Calculated properties

Calculations on C13H19NO5 (P2_1) with r2SCAN+rVV10 yield an energy of formation of -0.27 eV/atom.
With r²SCAN, we obtain for Gd1 Li1 O1 Se1 (P4/nmm) an energy of formation of -2.61 eV/atom.
Calculations on Co3 La1 Ni2 (P6/mmm) with r²SCAN yield an energy of formation of -0.04 eV/atom.
Calculations on HfCrB2 (Amm2) with r²SCAN yield an energy of formation of -0.57 eV/atom.
With r²SCAN, we obtain for Rh1 Y3 Zn1 (Fmmm) an energy of formation of -0.51 eV/atom.
With r²SCAN, we obtain for NaBi(CO3)2 (Pmc21) an energy of formation of -1.59 eV/atom.
With r2SCAN+rVV10, we obtain for C14H14I2N2O2Pt (P2_1/c) an energy of formation of -0.15 eV/atom.
Calculations on CaZn2Br6·6H2O (C2/m) with r2SCAN+rVV10 yield an energy of formation of -1.21 eV/atom.
With r²SCAN, we obtain for FeCoSi (P63/mmc) an energy of formation of -0.25 eV/atom.
Calculations on Bi1 Cl6 Cr1 (C2) with r2SCAN+U+rVV10 yield an energy of formation of -1.26 eV/atom.
With r2SCAN+U, we obtain for I6 In2 Na1 U1 (R3) an energy of formation of -1.01 eV/atom.
With r²SCAN, we obtain for Cu3ScTe3 (R-3) an energy of formation of -0.52 eV/atom.
Calculations on Ca1 Fe4 O16 P4 (P-1) with r2SCAN+U yield an energy of formation of -2.31 eV/atom.
With r2SCAN+U, we obtain for MgZn2Fe3O8 (R-3m) an energy of formation of -1.82 eV/atom.
With r²SCAN, we obtain for Sr3Ni6Si2P4 (Immm) an energy of formation of -0.79 eV/atom.
Calculations on Y5Al (Cmmm) with r²SCAN yield an energy of formation of -0.08 eV/atom.
With r2SCAN+U, we obtain for K4 Mn2 O7 (C2/m) an energy of formation of -1.76 eV/atom.
Calculations on Bi2 Ca1 Zn1 (P4/nmm) with r2SCAN+rVV10 yield an energy of formation of -0.47 eV/atom.
With r²SCAN, we obtain for Ga1 Rh1 Ti2 (F-43m) an energy of formation of -0.65 eV/atom.
With r²SCAN, we obtain for Ag1 Ba1 Pd1 Sr1 (F-43m) an energy of formation of -0.36 eV/atom.
With r²SCAN, we obtain for Al1 Fe2 Sc6 (Immm) an energy of formation of -0.13 eV/atom.
With r2SCAN+rVV10, we obtain for Ag1 Ga1 P2 Se6 (Pbca) an energy of formation of -0.28 eV/atom.
Calculations on Ag2 Al3 Sr2 (C2/m) with r²SCAN yield an energy of formation of -0.26 eV/atom.
With r2SCAN+rVV10, we obtain for Al2 Br8 In1 Rb1 (R-3) an energy of formation of -1.34 eV/atom.
With r²SCAN, we obtain for Cu2 S2 Sn1 (Pm) an energy of formation of -0.25 eV/atom.
Calculations on Co3 Fe1 Li3 O8 (C2/m) with r2SCAN+U yield an energy of formation of -1.58 eV/atom.
Calculations on B1 Li5 Se4 (Pmmn) with r²SCAN yield an energy of formation of -1.07 eV/atom.
Calculations on Ir1 Ti1 V2 (Ama2) with r²SCAN yield an energy of formation of -0.57 eV/atom.
With r²SCAN, we obtain for Pd1 Zn1 Zr1 (P-62m) an energy of formation of -0.60 eV/atom.
Calculations on Ni3 Pd1 Si4 (P2_1/m) with r²SCAN yield an energy of formation of -0.46 eV/atom.
With r²SCAN, we obtain for Cr9Ru4 (R-3m) an energy of formation of 0.22 eV/atom.
Calculations on Ge1 La1 O1 Pt1 (P4/nmm) with r²SCAN yield an energy of formation of -2.04 eV/atom.